Relaxed structures from a DFT study of an adlayer of OH on Al/Cu-terminated η2-CuAl(001) (axes b < c < a)

They can include metastable forms and reference structures, such as a clean host or a free molecule. Learned potentials proposed many of the starting structures, and made any amorphous part.

A slab (Al60Cu55H15O15), relaxed in rev-vdW-DF2 with the first 80 atoms held:
145
Lattice="11.861 0 0 -5.7262 10.3872 0 0 0 27.5" pbc="T T F"
Al 3.222 1.439 6
Cu 5.719 1.651 6.026
Al -0.295 3.516 6
Cu 2.202 3.728 6.026
Al 8.048 5.594 6
Cu -1.315 5.806 6.026
Al 4.531 7.671 6
Cu 7.028 7.883 6.026
Al 1.013 9.749 6
Cu 3.511 9.961 6.026
Al 8.217 1.863 6.053
Al 4.699 3.94 6.053
Al 1.182 6.018 6.053
Al -2.335 8.095 6.053
Al 6.008 10.173 6.053
Cu 1.074 1.818 7.314
Cu 9.417 3.895 7.314
Cu 5.9 5.973 7.314
Cu 2.382 8.05 7.314
Cu -1.135 10.128 7.314
Cu 10.333 1.429 7.399
Cu 6.815 3.507 7.399
Cu 3.298 5.584 7.399
Cu -0.219 7.662 7.399
Cu -3.737 9.739 7.399
Al 5.745 1.694 8.638
Al 2.228 3.772 8.638
Al -1.29 5.849 8.638
Al 7.054 7.926 8.638
Al 3.536 10.004 8.638
Al 2.954 0.985 8.86
Al -0.563 3.063 8.86
Al 7.78 5.14 8.86
Al 4.263 7.217 8.86
Al 0.745 9.295 8.86
Al 0.163 0.276 9.083
Al 8.507 2.353 9.083
Al 4.989 4.431 9.083
Al 1.472 6.508 9.083
Al -2.046 8.586 9.083
Cu 7.436 0.541 10.321
Cu 3.919 2.618 10.321
Cu 0.401 4.696 10.321
Cu -3.116 6.773 10.321
Cu 5.227 8.851 10.321
Cu 4.834 0.152 10.406
Cu 1.317 2.229 10.406
Cu -2.201 4.307 10.406
Cu 6.143 6.384 10.406
Cu 2.625 8.462 10.406
Al 9.552 0.107 11.668
Cu 0.189 0.319 11.694
Al 2.686 0.531 11.72
Al 6.035 2.185 11.668
Cu 8.532 2.397 11.694
Al -0.832 2.608 11.72
Al 2.517 4.262 11.668
Cu 5.015 4.474 11.694
Al 7.512 4.686 11.72
Al -1 6.34 11.668
Cu 1.497 6.551 11.694
Al 3.995 6.763 11.72
Al -4.518 8.417 11.668
Cu -2.02 8.629 11.694
Al 0.477 8.841 11.72
Cu 7.404 0.486 12.982
Cu 3.886 2.564 12.982
Cu 0.369 4.641 12.982
Cu -3.148 6.718 12.982
Cu 5.195 8.796 12.982
Cu 4.802 0.097 13.067
Cu 1.284 2.175 13.067
Cu -2.233 4.252 13.067
Cu 6.111 6.33 13.067
Cu 2.593 8.407 13.067
Al 0.214 0.362 14.305
Al 8.557 2.44 14.305
Al 5.04 4.517 14.305
Al 1.523 6.595 14.305
Al -1.995 8.672 14.305
Al 7.114 7.911 14.525
Al 5.804 1.698 14.555
Al 2.217 3.749 14.621
Al 7.681 5.128 14.596
Al 4.277 7.17 14.603
Al 0.771 9.256 14.601
Al 2.978 1.023 14.716
Al 3.512 9.988 14.664
Al -0.532 3.081 14.771
Al -1.458 5.8 14.833
Cu 5.453 9.165 15.863
Cu -3.868 9.615 15.903
Cu 4.132 3.001 16.009
Cu 0.596 5.082 15.963
Cu 3.24 5.409 16.02
Cu 7.649 0.851 16.082
Cu 10.205 1.361 16.078
Cu 6.663 3.376 16.079
Cu -0.26 7.533 16.102
Cu -2.887 7.324 16.29
Cu 8.549 4.942 16.784
Cu 3.975 7.546 16.886
Cu 0.382 9.67 16.92
Cu 2.605 1.378 17.128
Cu -1.122 3.854 17.175
Al 5.294 1.47 17.491
Al 8.573 2.639 17.52
Al 6.737 7.795 17.459
Al -1.953 9.427 17.473
Al 5.045 4.869 17.673
Al 1.88 4.923 17.983
O 6.327 6.122 18.113
O 1.051 0.971 18.342
Al -0.65 1.511 18.433
Al -1.906 6.129 18.383
O 2.912 8.38 18.351
Al 2.694 10.281 18.546
H -4.671 10.38 18.521
Al 0.861 7.92 18.58
H 6.994 5.894 18.832
O 6.651 8.756 18.968
O 10.209 0.071 19.084
O 8.189 1.688 19.074
O 2.131 3.609 19.1
H 5.098 9.677 19.146
O 5.625 1.713 19.243
O 1.637 6.331 19.193
H 3.294 7.966 19.155
H 7.187 1.808 19.292
O 4.75 4.247 19.297
O -2.29 9.292 19.268
O -0.745 7.242 19.357
H 5.335 2.638 19.501
H 1.348 3.205 19.532
H 3.829 3.931 19.47
O -3.231 5.975 19.581
H -1.344 8.035 19.587
H -4.48 8.629 19.604
O 1.267 9.51 19.611
O -0.525 2.777 19.66
H -2.138 10.126 19.748
H 0.564 10.144 19.87
H 1.213 5.984 20.001
H -1.328 3.091 20.104
H -3.129 6.227 20.513

A slab (Al60Cu55H15O15), relaxed in rev-vdW-DF2 with the first 80 atoms held:
145
Lattice="11.861 0 0 -5.7262 10.3872 0 0 0 27.5" pbc="T T F"
Al 3.222 1.439 6
Cu 5.719 1.651 6.026
Al -0.295 3.516 6
Cu 2.202 3.728 6.026
Al 8.048 5.594 6
Cu -1.315 5.806 6.026
Al 4.531 7.671 6
Cu 7.028 7.883 6.026
Al 1.013 9.749 6
Cu 3.511 9.961 6.026
Al 8.217 1.863 6.053
Al 4.699 3.94 6.053
Al 1.182 6.018 6.053
Al -2.335 8.095 6.053
Al 6.008 10.173 6.053
Cu 1.074 1.818 7.314
Cu 9.417 3.895 7.314
Cu 5.9 5.973 7.314
Cu 2.382 8.05 7.314
Cu -1.135 10.128 7.314
Cu 10.333 1.429 7.399
Cu 6.815 3.507 7.399
Cu 3.298 5.584 7.399
Cu -0.219 7.662 7.399
Cu -3.737 9.739 7.399
Al 5.745 1.694 8.638
Al 2.228 3.772 8.638
Al -1.29 5.849 8.638
Al 7.054 7.926 8.638
Al 3.536 10.004 8.638
Al 2.954 0.985 8.86
Al -0.563 3.063 8.86
Al 7.78 5.14 8.86
Al 4.263 7.217 8.86
Al 0.745 9.295 8.86
Al 0.163 0.276 9.083
Al 8.507 2.353 9.083
Al 4.989 4.431 9.083
Al 1.472 6.508 9.083
Al -2.046 8.586 9.083
Cu 7.436 0.541 10.321
Cu 3.919 2.618 10.321
Cu 0.401 4.696 10.321
Cu -3.116 6.773 10.321
Cu 5.227 8.851 10.321
Cu 4.834 0.152 10.406
Cu 1.317 2.229 10.406
Cu -2.201 4.307 10.406
Cu 6.143 6.384 10.406
Cu 2.625 8.462 10.406
Al 9.552 0.107 11.668
Cu 0.189 0.319 11.694
Al 2.686 0.531 11.72
Al 6.035 2.185 11.668
Cu 8.532 2.397 11.694
Al -0.832 2.608 11.72
Al 2.517 4.262 11.668
Cu 5.015 4.474 11.694
Al 7.512 4.686 11.72
Al -1 6.34 11.668
Cu 1.497 6.551 11.694
Al 3.995 6.763 11.72
Al -4.518 8.417 11.668
Cu -2.02 8.629 11.694
Al 0.477 8.841 11.72
Cu 7.404 0.486 12.982
Cu 3.886 2.564 12.982
Cu 0.369 4.641 12.982
Cu -3.148 6.718 12.982
Cu 5.195 8.796 12.982
Cu 4.802 0.097 13.067
Cu 1.284 2.175 13.067
Cu -2.233 4.252 13.067
Cu 6.111 6.33 13.067
Cu 2.593 8.407 13.067
Al 0.214 0.362 14.305
Al 8.557 2.44 14.305
Al 5.04 4.517 14.305
Al 1.523 6.595 14.305
Al -1.995 8.672 14.305
Al 5.771 1.702 14.522
Al -1.224 5.917 14.488
Al 3.592 10.083 14.515
Al 2.235 3.801 14.611
Al 7.034 7.938 14.594
Al 2.969 0.957 14.67
Al -0.547 3.113 14.743
Al 7.788 5.112 14.658
Al 4.268 7.264 14.717
Al 0.776 9.276 14.699
Cu 7.653 0.949 16.03
Cu 4.171 2.938 16.008
Cu 6.657 3.385 15.953
Cu -2.882 7.048 15.985
Cu 10.356 1.287 16.05
Cu 0.571 5.084 16.075
Cu 3.186 5.535 16.063
Cu -0.316 7.514 16.08
Cu 5.429 9.239 16.081
Cu -3.829 9.57 16.068
Cu 2.812 1.25 17.028
Cu 7.594 5.398 17.049
Cu 4.682 7.164 17.126
Cu 0.495 9.702 17.06
Cu -0.137 2.956 17.171
Al 3.338 9.8 17.366
Al -1.547 5.496 17.465
Al 5.104 4.73 17.607
Al 1.626 6.861 17.587
Al -1.932 8.85 17.638
Al 2.472 3.797 17.657
Al 7.361 7.844 17.737
Al 0.421 0.434 17.808
Al 5.918 1.79 17.813
Al 8.825 2.177 17.922
O 9.609 3.819 18.27
O 2.505 8.404 18.274
O -0.598 9.378 18.735
O 9.165 0.573 18.833
O 1.881 1.056 18.819
O 1.079 3.509 18.793
O 6.509 4.978 18.787
O 5.911 7.532 18.783
O 7.297 2.459 18.899
O 3.835 4.176 18.895
O -3.123 8.194 18.927
H 3.872 1.361 19.103
H 7.09 3.408 19.125
H 2.069 8.706 19.1
O 4.812 1.612 19.233
H 1.62 1.921 19.225
H -2.251 4.16 19.194
H 0.881 4.406 19.173
O -1.514 6.096 19.164
O 1.248 6.215 19.234
H 5.672 8.412 19.186
H 10.046 0.386 19.296
H 6.365 5.785 19.332
H -2.639 7.391 19.302
H -0.7 10.2 19.275
H 4.165 3.376 19.384
O 5.78 10.159 19.355
H -0.617 6.328 19.489
H 1.953 6.268 19.902
H -5.478 10.312 20.105

A slab (Al60Cu55H16O16), relaxed in rev-vdW-DF2 with the first 80 atoms held:
147
Lattice="11.861 0 0 -5.7262 10.3872 0 0 0 27.5" pbc="T T F"
Al 3.222 1.439 6
Cu 5.719 1.651 6.026
Al -0.295 3.516 6
Cu 2.202 3.728 6.026
Al 8.048 5.594 6
Cu -1.315 5.806 6.026
Al 4.531 7.671 6
Cu 7.028 7.883 6.026
Al 1.013 9.749 6
Cu 3.511 9.961 6.026
Al 8.217 1.863 6.053
Al 4.699 3.94 6.053
Al 1.182 6.018 6.053
Al -2.335 8.095 6.053
Al 6.008 10.173 6.053
Cu 1.074 1.818 7.314
Cu 9.417 3.895 7.314
Cu 5.9 5.973 7.314
Cu 2.382 8.05 7.314
Cu -1.135 10.128 7.314
Cu 10.333 1.429 7.399
Cu 6.815 3.507 7.399
Cu 3.298 5.584 7.399
Cu -0.219 7.662 7.399
Cu -3.737 9.739 7.399
Al 5.745 1.694 8.638
Al 2.228 3.772 8.638
Al -1.29 5.849 8.638
Al 7.054 7.926 8.638
Al 3.536 10.004 8.638
Al 2.954 0.985 8.86
Al -0.563 3.063 8.86
Al 7.78 5.14 8.86
Al 4.263 7.217 8.86
Al 0.745 9.295 8.86
Al 0.163 0.276 9.083
Al 8.507 2.353 9.083
Al 4.989 4.431 9.083
Al 1.472 6.508 9.083
Al -2.046 8.586 9.083
Cu 7.436 0.541 10.321
Cu 3.919 2.618 10.321
Cu 0.401 4.696 10.321
Cu -3.116 6.773 10.321
Cu 5.227 8.851 10.321
Cu 4.834 0.152 10.406
Cu 1.317 2.229 10.406
Cu -2.201 4.307 10.406
Cu 6.143 6.384 10.406
Cu 2.625 8.462 10.406
Al 9.552 0.107 11.668
Cu 0.189 0.319 11.694
Al 2.686 0.531 11.72
Al 6.035 2.185 11.668
Cu 8.532 2.397 11.694
Al -0.832 2.608 11.72
Al 2.517 4.262 11.668
Cu 5.015 4.474 11.694
Al 7.512 4.686 11.72
Al -1 6.34 11.668
Cu 1.497 6.551 11.694
Al 3.995 6.763 11.72
Al -4.518 8.417 11.668
Cu -2.02 8.629 11.694
Al 0.477 8.841 11.72
Cu 7.404 0.486 12.982
Cu 3.886 2.564 12.982
Cu 0.369 4.641 12.982
Cu -3.148 6.718 12.982
Cu 5.195 8.796 12.982
Cu 4.802 0.097 13.067
Cu 1.284 2.175 13.067
Cu -2.233 4.252 13.067
Cu 6.111 6.33 13.067
Cu 2.593 8.407 13.067
Al 0.214 0.362 14.305
Al 8.557 2.44 14.305
Al 5.04 4.517 14.305
Al 1.523 6.595 14.305
Al -1.995 8.672 14.305
Al 7.103 7.94 14.501
Al 3.541 10.072 14.547
Al 5.791 1.701 14.588
Al -0.533 3.077 14.624
Al -1.238 5.847 14.63
Al 2.969 0.99 14.697
Al 2.205 3.791 14.678
Al 4.143 7.322 14.74
Al 0.789 9.352 14.726
Al 7.858 5.144 14.784
Cu 5.453 9.148 15.904
Cu 10.238 1.367 15.96
Cu 4.164 2.999 15.995
Cu 6.769 3.349 16.033
Cu -0.295 7.575 15.973
Cu -3.832 9.59 15.975
Cu 5.782 6.11 16.066
Cu -2.873 7.096 16.084
Cu 3.244 5.461 16.182
Cu 7.632 1.001 16.252
Cu 0.671 5.168 16.252
Cu -0.485 3.236 17.036
Cu 2.769 1.184 17.081
Cu 0.468 9.542 17.13
Cu 7.811 5.245 17.344
Al 1.677 7.259 17.447
Al 7.034 7.817 17.426
Al 3.504 9.889 17.428
Al 8.844 2.875 17.514
Al 0.091 0.54 17.553
Al -1.833 8.469 17.831
O 4.373 2.097 17.986
Al -1.55 5.338 18.079
O 2.846 8.417 18.091
Al 6.102 1.623 18.315
Al 4.875 5.545 18.295
Al 1.882 4.599 18.41
O 1.41 1.038 18.638
H 4.081 2.818 18.595
O 4.812 10.38 18.727
O -1.378 7.013 18.861
H 3.809 7.656 18.93
O 0.247 10.334 18.936
O 6.451 5.099 18.966
O 1.47 6.284 19.02
H 1.297 1.939 19.111
O 3.629 4.399 19.122
O 6.688 8.289 19.138
H -2.944 10.197 19.138
O 9.024 2.372 19.244
O -2.327 9.437 19.229
H 5.178 9.684 19.321
H -0.631 10.118 19.347
H 9.593 1.589 19.384
H 6.498 4.159 19.354
O 4.484 7.004 19.4
O 1.158 3.447 19.528
H 5.362 7.497 19.545
O 6.425 2.643 19.721
H 0.226 3.749 19.744
O -1.291 4.559 19.675
H -4.382 8.467 19.684
H -1.867 3.764 19.788
H -1.533 6.981 19.824
H 1.546 6.651 19.918
H 7.355 2.503 20.011
H 3.666 4.286 20.095

A slab (Al60Cu55H16O16), relaxed in rev-vdW-DF2 with the first 80 atoms held:
147
Lattice="11.861 0 0 -5.7262 10.3872 0 0 0 27.5" pbc="T T F"
Al 3.222 1.439 6
Cu 5.719 1.651 6.026
Al -0.295 3.516 6
Cu 2.202 3.728 6.026
Al 8.048 5.594 6
Cu -1.315 5.806 6.026
Al 4.531 7.671 6
Cu 7.028 7.883 6.026
Al 1.013 9.749 6
Cu 3.511 9.961 6.026
Al 8.217 1.863 6.053
Al 4.699 3.94 6.053
Al 1.182 6.018 6.053
Al -2.335 8.095 6.053
Al 6.008 10.173 6.053
Cu 1.074 1.818 7.314
Cu 9.417 3.895 7.314
Cu 5.9 5.973 7.314
Cu 2.382 8.05 7.314
Cu -1.135 10.128 7.314
Cu 10.333 1.429 7.399
Cu 6.815 3.507 7.399
Cu 3.298 5.584 7.399
Cu -0.219 7.662 7.399
Cu -3.737 9.739 7.399
Al 5.745 1.694 8.638
Al 2.228 3.772 8.638
Al -1.29 5.849 8.638
Al 7.054 7.926 8.638
Al 3.536 10.004 8.638
Al 2.954 0.985 8.86
Al -0.563 3.063 8.86
Al 7.78 5.14 8.86
Al 4.263 7.217 8.86
Al 0.745 9.295 8.86
Al 0.163 0.276 9.083
Al 8.507 2.353 9.083
Al 4.989 4.431 9.083
Al 1.472 6.508 9.083
Al -2.046 8.586 9.083
Cu 7.436 0.541 10.321
Cu 3.919 2.618 10.321
Cu 0.401 4.696 10.321
Cu -3.116 6.773 10.321
Cu 5.227 8.851 10.321
Cu 4.834 0.152 10.406
Cu 1.317 2.229 10.406
Cu -2.201 4.307 10.406
Cu 6.143 6.384 10.406
Cu 2.625 8.462 10.406
Al 9.552 0.107 11.668
Cu 0.189 0.319 11.694
Al 2.686 0.531 11.72
Al 6.035 2.185 11.668
Cu 8.532 2.397 11.694
Al -0.832 2.608 11.72
Al 2.517 4.262 11.668
Cu 5.015 4.474 11.694
Al 7.512 4.686 11.72
Al -1 6.34 11.668
Cu 1.497 6.551 11.694
Al 3.995 6.763 11.72
Al -4.518 8.417 11.668
Cu -2.02 8.629 11.694
Al 0.477 8.841 11.72
Cu 7.404 0.486 12.982
Cu 3.886 2.564 12.982
Cu 0.369 4.641 12.982
Cu -3.148 6.718 12.982
Cu 5.195 8.796 12.982
Cu 4.802 0.097 13.067
Cu 1.284 2.175 13.067
Cu -2.233 4.252 13.067
Cu 6.111 6.33 13.067
Cu 2.593 8.407 13.067
Al 0.214 0.362 14.305
Al 8.557 2.44 14.305
Al 5.04 4.517 14.305
Al 1.523 6.595 14.305
Al -1.995 8.672 14.305
Al 2.253 3.814 14.542
Al 3.572 10.066 14.51
Al 5.732 1.658 14.613
Al -0.565 3.035 14.578
Al -1.328 5.86 14.649
Al 2.929 0.997 14.651
Al 4.285 7.245 14.683
Al 7.094 7.879 14.659
Al 0.766 9.302 14.729
Al 7.789 5.196 14.772
Cu 10.303 1.247 16.026
Cu 4.2 3.012 16.004
Cu 6.751 3.333 15.974
Cu 0.63 5.083 16.05
Cu 3.252 5.449 16.021
Cu -0.322 7.525 16.049
Cu -3.846 9.61 16.019
Cu 7.684 0.933 16.137
Cu 5.496 9.236 16.068
Cu -2.871 7.19 16.254
Cu -0.629 3.256 16.896
Cu 3.215 0.982 16.99
Cu 4.351 7.398 17.065
Cu 0.549 9.637 17.128
Cu 8.05 5.102 17.234
Al 0.582 0.898 17.409
Al 2.275 3.584 17.443
Al 8.83 2.769 17.461
Al 1.657 6.842 17.472
Al 3.564 9.882 17.532
Al 5.889 1.724 17.846
Al -1.465 5.241 18.027
O 2.368 8.502 17.98
Al 4.585 5.192 18.175
Al -1.333 8.161 18.272
Al -4.424 8.65 18.258
O 1.191 2.42 18.375
O 6.308 4.94 18.524
O 4.298 1.173 18.637
H 0.431 2.996 18.849
O 3.365 4.008 18.946
H 6.433 4.026 18.957
H 2.367 8.575 18.962
O -0.141 9.283 19.016
O -5.201 10.239 18.972
O -0.72 3.911 19.108
O 4.245 6.715 19.071
H 4.008 1.903 19.222
O 9.012 2.404 19.217
O 1.459 6.258 19.168
H 6.838 6.535 19.201
O -1.098 6.601 19.2
O -2.82 8.747 19.188
O 3.829 10.212 19.259
H 9.227 1.44 19.398
O 6.409 2.49 19.356
H -1.472 3.315 19.418
H 5.081 7.144 19.425
O 6.705 7.498 19.36
H -0.596 10.086 19.358
H -0.144 6.475 19.517
H 4.763 10.106 19.523
H 7.38 2.435 19.573
H 1.016 0.237 19.723
H 2.881 4.367 19.717
H 2.229 6.523 19.709
H -2.933 8.241 20.018

A slab (Al60Cu55H16O16), relaxed in rev-vdW-DF2 with the first 80 atoms held:
147
Lattice="11.861 0 0 -5.7262 10.3872 0 0 0 27.5" pbc="T T F"
Al 3.222 1.439 6
Cu 5.719 1.651 6.026
Al -0.295 3.516 6
Cu 2.202 3.728 6.026
Al 8.048 5.594 6
Cu -1.315 5.806 6.026
Al 4.531 7.671 6
Cu 7.028 7.883 6.026
Al 1.013 9.749 6
Cu 3.511 9.961 6.026
Al 8.217 1.863 6.053
Al 4.699 3.94 6.053
Al 1.182 6.018 6.053
Al -2.335 8.095 6.053
Al 6.008 10.173 6.053
Cu 1.074 1.818 7.314
Cu 9.417 3.895 7.314
Cu 5.9 5.973 7.314
Cu 2.382 8.05 7.314
Cu -1.135 10.128 7.314
Cu 10.333 1.429 7.399
Cu 6.815 3.507 7.399
Cu 3.298 5.584 7.399
Cu -0.219 7.662 7.399
Cu -3.737 9.739 7.399
Al 5.745 1.694 8.638
Al 2.228 3.772 8.638
Al -1.29 5.849 8.638
Al 7.054 7.926 8.638
Al 3.536 10.004 8.638
Al 2.954 0.985 8.86
Al -0.563 3.063 8.86
Al 7.78 5.14 8.86
Al 4.263 7.217 8.86
Al 0.745 9.295 8.86
Al 0.163 0.276 9.083
Al 8.507 2.353 9.083
Al 4.989 4.431 9.083
Al 1.472 6.508 9.083
Al -2.046 8.586 9.083
Cu 7.436 0.541 10.321
Cu 3.919 2.618 10.321
Cu 0.401 4.696 10.321
Cu -3.116 6.773 10.321
Cu 5.227 8.851 10.321
Cu 4.834 0.152 10.406
Cu 1.317 2.229 10.406
Cu -2.201 4.307 10.406
Cu 6.143 6.384 10.406
Cu 2.625 8.462 10.406
Al 9.552 0.107 11.668
Cu 0.189 0.319 11.694
Al 2.686 0.531 11.72
Al 6.035 2.185 11.668
Cu 8.532 2.397 11.694
Al -0.832 2.608 11.72
Al 2.517 4.262 11.668
Cu 5.015 4.474 11.694
Al 7.512 4.686 11.72
Al -1 6.34 11.668
Cu 1.497 6.551 11.694
Al 3.995 6.763 11.72
Al -4.518 8.417 11.668
Cu -2.02 8.629 11.694
Al 0.477 8.841 11.72
Cu 7.404 0.486 12.982
Cu 3.886 2.564 12.982
Cu 0.369 4.641 12.982
Cu -3.148 6.718 12.982
Cu 5.195 8.796 12.982
Cu 4.802 0.097 13.067
Cu 1.284 2.175 13.067
Cu -2.233 4.252 13.067
Cu 6.111 6.33 13.067
Cu 2.593 8.407 13.067
Al 0.214 0.362 14.305
Al 8.557 2.44 14.305
Al 5.04 4.517 14.305
Al 1.523 6.595 14.305
Al -1.995 8.672 14.305
Al 7.072 7.954 14.53
Al 2.225 3.771 14.618
Al -1.284 5.913 14.585
Al 0.761 9.221 14.589
Al 3.548 9.979 14.612
Al -0.547 3.066 14.682
Al 7.771 5.15 14.67
Al 4.239 7.219 14.671
Al 2.959 1.034 14.763
Al 5.729 1.586 14.775
Cu -3.816 9.62 15.94
Cu 10.207 1.283 16.033
Cu 6.615 3.468 16.019
Cu 0.57 5.053 15.959
Cu -2.899 7.186 16.01
Cu 5.448 9.208 16.005
Cu 7.726 0.896 16.084
Cu 4.095 2.968 16.08
Cu 3.256 5.374 16.061
Cu -0.264 7.49 16.231
Cu 0.264 9.815 16.815
Cu 4.645 7.129 17.036
Cu 3.613 0.605 17.142
Cu -0.588 3.165 17.093
Cu 7.996 5.256 17.083
Al 0.438 0.769 17.235
Al 8.68 2.929 17.32
Al 1.832 6.86 17.449
Al 6.946 7.772 17.474
Al -1.498 5.465 17.644
Al 5.722 5.197 17.998
Al 2.643 10.13 18.213
Al 2.885 4.333 18.329
O 4.898 1.771 18.403
O 2.649 8.275 18.389
Al -1.052 8.338 18.501
O -2.24 9.643 18.694
H 4.083 2.066 18.903
O -0.503 4.39 18.869
O 1.781 5.692 18.917
H -3.144 9.258 18.889
O 0.472 0.764 19.002
O -1.791 6.72 19.021
H 1.715 2.232 19.14
O 8.069 2.494 19.058
O 2.501 2.811 19.068
H 0.889 5.272 19.128
O -4.541 8.377 19.12
H 10.531 0.506 19.207
O 4.469 4.609 19.191
O 7.126 5.366 19.155
O 9.561 0.4 19.341
H 2.906 7.989 19.29
O 6.993 0.125 19.415
Al 6.372 1.791 19.384
H 8.752 1.787 19.391
H -4.943 10.306 19.398
H -0.95 3.908 19.588
H 7.456 4.565 19.604
H 7.432 7.632 19.741
H 0.731 9.675 19.744
H 4.784 4.012 19.928
H -1.42 6.434 19.877
O -0.008 8.462 19.992
O 5.768 2.711 20.749
H -0.517 8.646 20.8
H 6.315 2.954 21.508

A slab (Al60Cu55H16O16), relaxed in rev-vdW-DF2 with the first 80 atoms held:
147
Lattice="11.861 0 0 -5.7262 10.3872 0 0 0 27.5" pbc="T T F"
Al 3.222 1.439 6
Cu 5.719 1.651 6.026
Al -0.295 3.516 6
Cu 2.202 3.728 6.026
Al 8.048 5.594 6
Cu -1.315 5.806 6.026
Al 4.531 7.671 6
Cu 7.028 7.883 6.026
Al 1.013 9.749 6
Cu 3.511 9.961 6.026
Al 8.217 1.863 6.053
Al 4.699 3.94 6.053
Al 1.182 6.018 6.053
Al -2.335 8.095 6.053
Al 6.008 10.173 6.053
Cu 1.074 1.818 7.314
Cu 9.417 3.895 7.314
Cu 5.9 5.973 7.314
Cu 2.382 8.05 7.314
Cu -1.135 10.128 7.314
Cu 10.333 1.429 7.399
Cu 6.815 3.507 7.399
Cu 3.298 5.584 7.399
Cu -0.219 7.662 7.399
Cu -3.737 9.739 7.399
Al 5.745 1.694 8.638
Al 2.228 3.772 8.638
Al -1.29 5.849 8.638
Al 7.054 7.926 8.638
Al 3.536 10.004 8.638
Al 2.954 0.985 8.86
Al -0.563 3.063 8.86
Al 7.78 5.14 8.86
Al 4.263 7.217 8.86
Al 0.745 9.295 8.86
Al 0.163 0.276 9.083
Al 8.507 2.353 9.083
Al 4.989 4.431 9.083
Al 1.472 6.508 9.083
Al -2.046 8.586 9.083
Cu 7.436 0.541 10.321
Cu 3.919 2.618 10.321
Cu 0.401 4.696 10.321
Cu -3.116 6.773 10.321
Cu 5.227 8.851 10.321
Cu 4.834 0.152 10.406
Cu 1.317 2.229 10.406
Cu -2.201 4.307 10.406
Cu 6.143 6.384 10.406
Cu 2.625 8.462 10.406
Al 9.552 0.107 11.668
Cu 0.189 0.319 11.694
Al 2.686 0.531 11.72
Al 6.035 2.185 11.668
Cu 8.532 2.397 11.694
Al -0.832 2.608 11.72
Al 2.517 4.262 11.668
Cu 5.015 4.474 11.694
Al 7.512 4.686 11.72
Al -1 6.34 11.668
Cu 1.497 6.551 11.694
Al 3.995 6.763 11.72
Al -4.518 8.417 11.668
Cu -2.02 8.629 11.694
Al 0.477 8.841 11.72
Cu 7.404 0.486 12.982
Cu 3.886 2.564 12.982
Cu 0.369 4.641 12.982
Cu -3.148 6.718 12.982
Cu 5.195 8.796 12.982
Cu 4.802 0.097 13.067
Cu 1.284 2.175 13.067
Cu -2.233 4.252 13.067
Cu 6.111 6.33 13.067
Cu 2.593 8.407 13.067
Al 0.214 0.362 14.305
Al 8.557 2.44 14.305
Al 5.04 4.517 14.305
Al 1.523 6.595 14.305
Al -1.995 8.672 14.305
Al 7.052 7.983 14.534
Al -0.569 3.064 14.645
Al 2.218 3.763 14.571
Al -1.297 5.89 14.576
Al 4.244 7.257 14.616
Al 0.734 9.161 14.558
Al 2.939 1 14.685
Al 7.731 5.116 14.704
Al 3.465 9.996 14.744
Al 5.762 1.391 14.921
Cu 4.141 2.976 15.863
Cu 0.599 5.07 15.871
Cu 3.211 5.458 15.921
Cu -2.993 7.078 15.935
Cu 10.269 1.329 16.042
Cu -3.811 9.601 16.023
Cu 6.681 3.3 16.052
Cu 5.466 9.254 16.092
Cu -0.381 7.464 16.25
Cu 7.766 0.974 16.493
Cu 0.382 9.681 16.84
Cu 3.914 0.795 16.91
Cu -0.602 3.357 17.017
Cu 4.525 7.17 16.989
Cu 7.809 5.168 17.162
Al 0.434 0.999 17.399
Al 6.857 7.606 17.444
Al 8.868 2.942 17.526
Al 1.685 6.775 17.457
Al 5.196 4.883 17.639
Al 2.392 4.056 17.753
Al -1.765 5.719 17.78
O -2.749 9.629 18.005
O 1.553 2.472 18.094
Al -1.352 8.549 18.392
Al 2.732 9.901 18.373
O 2.531 8.052 18.51
H -3.481 9.905 18.64
O 3.951 3.918 18.68
O 1.624 5.423 18.75
O 4.726 1.405 18.809
Al 6.524 1.56 18.761
O -0.758 4.563 18.785
H 4.225 2.984 18.93
O 6.453 5.173 18.886
O 0.767 0.311 19.005
H 1.551 2.147 19.024
H 0.684 5.14 19.019
O -2.062 7.015 19.059
H -3.081 7.23 19.208
H 3.101 7.655 19.201
O 7.343 7.684 19.176
O 9.356 2.638 19.265
H -1.314 3.923 19.315
H 6.165 10.146 19.34
H 9.751 1.746 19.398
H 6.612 4.321 19.422
O 4.189 10.159 19.368
H 4.454 0.751 19.491
H 6.911 6.877 19.545
O 7.202 0.074 19.596
O 6.786 2.852 19.934
O -0.686 9.2 19.942
H 0.701 9.848 19.875
H 7.747 2.866 20.146
H 3.969 10.13 20.316
H -0.895 8.642 20.71
